Simulation summary

HSE06 gives tetragonal Ru2Mo (No. 139) (remark: doubtful: it includes the strain energy of another functional's geometry) a ΔEf of 0.2 eV/atom. PBEsol gives hexagonal WNbCSn (No. 187) a ΔEf of -0.2 eV/atom. r²SCAN+SOC predicts that CaPd2Ga3 (P6/mmm) has a ΔEf of -0.7 eV/atom. MACE-MPA-0 (machine-learned potential) gives BiTaS4 (I41/a) a ΔEf of -0.5 eV/atom.